Simulation summary

AlN, Si$_{\mathrm{Al}}$-V$_{\mathrm{N}}$ complex, total spin moment of 0 μB in the 0 charge state and 1 μB in the -1 charge state; HISS + one-dimensional multiphonon theory with HSE06 coupling (remark: from an extrapolated curve; other routes probably dominate; such values missed their lab check badly, and real capture can be far faster); direct nonradiative multiphonon electron capture cross section at T = 300 K, initial charge state 0 1.4e-17 cm²
h-BN (space group #194), Si$_{\mathrm{B}}$, total spin moment of 0 μB in the +1 charge state and 1 μB in the 0 charge state; HISS + one-dimensional multiphonon theory with HSE06 coupling (remark: one vibration describes it poorly; from an extrapolated curve; near or past the s-wave limit, so it only shows fast capture; such values missed their lab check badly, and real capture can be far faster); direct nonradiative multiphonon electron capture cross section at T = 300 K, initial charge state +1 2.3e-13 cm²
rutile O$_{2}$Sn (space group #136), vanadium substitutional on Sn, total spin moment of 1 μB in the +2 charge state and 0 μB in the +1 charge state; DD-r2SCAN + one-dimensional multiphonon theory with HSE06 coupling (remark: from an extrapolated curve; such values missed their lab check badly, and real capture can be far faster); hole-capture cross section of the +1 charge state at 300 K, direct multiphonon process 3.7e-18 cm²
Si, Pt$_{\mathrm{Si}}$-Li$_{\mathrm{i}}$ complex, total spin moment of 1 μB in the 0 charge state and 2 μB in the -1 charge state; HSE06 + one-dimensional multiphonon theory (remark: the spin is unsure; such values missed their lab check badly, and real capture can be far faster); direct nonradiative multiphonon electron capture cross section at T = 300 K, initial charge state 0 5e-16 cm²; direct nonradiative multiphonon electron capture cross section at T = 150 K, initial charge state 0 3.9e-16 cm²; direct nonradiative multiphonon electron capture cross section at T = 450 K, initial charge state 0 5.3e-16 cm²; C$_{n}$ (300 K, direct multiphonon capture, defect charge q = 0 before capture) 1e-08 cm³/s; apparent activation energy for thermally activated electron capture, from σ$_{n}$(T) near 300 K, capture at charge 0 0.01 eV
AsGa, Sn$_{\mathrm{As}}$, total spin moment of 1 μB in the 0 charge state and 0 μB in the -1 charge state; HISS + one-dimensional multiphonon theory with HSE06 coupling (remark: from an extrapolated curve; near or past the s-wave limit, so it only shows fast capture; such values missed their lab check badly, and real capture can be far faster); hole-capture cross section of the -1 charge state at 300 K, direct multiphonon process 2e-13 cm²
Ge, In$_{\mathrm{Ge}}$-In$_{\mathrm{Ge}}$ complex, total spin moment of 0 μB in the 0 charge state and 1 μB in the -1 charge state; HISS + one-dimensional multiphonon theory with HSE06 coupling (remark: the pair isn't bound at some charges; from an extrapolated curve; other routes probably dominate; such values missed their lab check badly, and real capture can be far faster); direct nonradiative multiphonon electron capture cross section at T = 300 K, initial charge state 0 1.3e-18 cm²
rutile O$_{2}$Ti (space group #136), Os$_{\mathrm{Ti}}$, total spin moment of 0 μB in the +4 charge state and 1 μB in the +3 charge state; r2SCAN + one-dimensional multiphonon theory with HSE06 coupling (remark: an unsure charge correction; depends on the cell's size; from an extrapolated curve; other routes probably dominate; such values missed their lab check badly, and real capture can be far faster); direct nonradiative multiphonon electron capture cross section at T = 300 K, initial charge state +4 4.5e-20 cm²
wurtzite GaN (space group P63mc), Sn on Ga's site next to interstitial H, net spin 1 μB at charge +1 and 0 μB at charge 0, in a metastable form at charge +1; HISS + one-dimensional multiphonon theory with HSE06 coupling (remark: one charge is never the lowest (negative U); such values missed their lab check badly, and real capture can be far faster); hole-capture cross section of the 0 charge state at 300 K, direct multiphonon process 9.5e-17 cm²
β-Ga2O3 (space group C2/m), vacancy of Ga next to interstitial H, on the Ga site with 4 O neighbours at a mean 1.84 Å, net spin 1 μB at charge -1 and 0 μB at charge -2, in a metastable form at charge -1; HISS + one-dimensional multiphonon theory with HSE06 coupling (remark: the host also self-traps holes; from an extrapolated curve; near or past the s-wave limit, so it only shows fast capture; such values missed their lab check badly, and real capture can be far faster); hole-capture cross section of the -2 charge state at 300 K, direct multiphonon process 8.4e-15 cm²
monoclinic O$_{2}$Zr (space group #14), Fe$_{\mathrm{Zr}}$, total spin moment of 5 μB in the -1 charge state and 4 μB in the -2 charge state; HISS + one-dimensional multiphonon theory with HSE06 coupling (remark: the carrier changes its orbital on the way; from an extrapolated curve; such values missed their lab check badly, and real capture can be far faster); direct nonradiative multiphonon electron capture cross section at T = 300 K, initial charge state -1 3e-22 cm²
bixbyite In2O3 (space group Ia-3), interstitial H next to interstitial O, net spin 1 μB at charge +2 and 0 μB at charge +1, in a metastable form at charge +1; HISS + one-dimensional multiphonon theory with HSE06 coupling (remark: the pair isn't bound at some charges; other routes probably dominate; such values missed their lab check badly, and real capture can be far faster); direct nonradiative multiphonon electron capture cross section at T = 300 K, initial charge state +2 1e-15 cm²
sapphire (Al$_{2}$O$_{3}$), N$_{\mathrm{O}}$-V$_{\mathrm{O}}$ complex, overall spin moment 1 μB when the defect charge is +2, 0 μB when it is +1, metastable arrangement when it is +1; DD-r2SCAN + one-dimensional multiphonon theory with HSE06 coupling (remark: depends on where the coupling is taken; such values missed their lab check badly, and real capture can be far faster); hole-capture cross section of the +1 charge state at 300 K, direct multiphonon process 9.1e-21 cm²
β-N$_{4}$Si$_{3}$, Si$_{\mathrm{N}}$-H$_{\mathrm{i}}$ complex, N site with 3 Si ligands, mean bond length 1.74 Å, net spin moment 0 μB when the charge is 0 and 1 μB when it is -1; HSE06 + one-dimensional multiphonon theory (remark: one charge is never the lowest (negative U); one vibration describes it poorly; other routes probably dominate; such values missed their lab check badly, and real capture can be far faster); direct nonradiative multiphonon electron capture cross section at T = 300 K, initial charge state 0 2.6e-17 cm²; direct nonradiative multiphonon electron capture cross section at T = 150 K, initial charge state 0 3.6e-17 cm²; direct nonradiative multiphonon electron capture cross section at T = 450 K, initial charge state 0 2.2e-17 cm²; C$_{n}$ (300 K, direct multiphonon capture, defect charge q = 0 before capture) 3.6e-10 cm³/s; apparent activation energy for thermally activated electron capture, from σ$_{n}$(T) near 300 K, capture at charge 0 -0.01 eV
α-quartz O$_{2}$Si (space group #154), F$_{\mathrm{O}}$-Sn$_{\mathrm{Si}}$ complex, overall spin moment 1 μB when the defect charge is 0, 0 μB when it is -1, metastable arrangement when it is 0; HSE06 + one-dimensional multiphonon theory (remark: it has rearranged away from the named sites; one vibration describes it poorly; such values missed their lab check badly, and real capture can be far faster); direct nonradiative multiphonon electron capture cross section at T = 300 K, initial charge state 0 3.3e-21 cm²; direct nonradiative multiphonon electron capture cross section at T = 150 K, initial charge state 0 8.5e-22 cm²; direct nonradiative multiphonon electron capture cross section at T = 450 K, initial charge state 0 1.4e-20 cm²; C$_{n}$ (300 K, direct multiphonon capture, defect charge q = 0 before capture) 5.5e-14 cm³/s; apparent activation energy for thermally activated electron capture, from σ$_{n}$(T) near 300 K, capture at charge 0 0.08 eV
4H-CSi, B$_{\mathrm{C}}$-V$_{\mathrm{Si}}$ complex, hk pair with h on the Si sublattice and k on the C sublattice, net magnetic moment 0 μB when the charge is +3 and 1 μB when it is +2; DD-r2SCAN + one-dimensional multiphonon theory with HSE06 coupling (remark: it has rearranged away from the named sites; the spin is unsure; may be a broken-symmetry spin state; one charge is never the lowest (negative U); the repulsion is overstated; such values missed their lab check badly, and real capture can be far faster); hole-capture cross section of the +2 charge state at 300 K, direct multiphonon process 7.6e-21 cm²
antiferrodistortive O$_{3}$SrTi, Cr$_{\mathrm{Ti}}$, total spin moment of 0 μB in the +2 charge state and 1 μB in the +1 charge state; HSE06 + one-dimensional multiphonon theory (remark: the same atoms are lower as another defect; depends on the cell's size; may include a distortion of the host itself; other routes probably dominate; such values missed their lab check badly, and real capture can be far faster); hole-capture cross section of the +1 charge state at 300 K, direct multiphonon process 6.9e-18 cm²; hole-capture cross section of the +1 charge state at 150 K, direct multiphonon process 7.6e-18 cm²; hole-capture cross section of the +1 charge state at 450 K, direct multiphonon process 6.5e-18 cm²; hole capture coefficient C$_{p}$ at 300 K by direct multiphonon capture, initial charge state +1 4.5e-11 cm³/s; activation energy of the hole capture cross section near 300 K for charge state +1 0.00 eV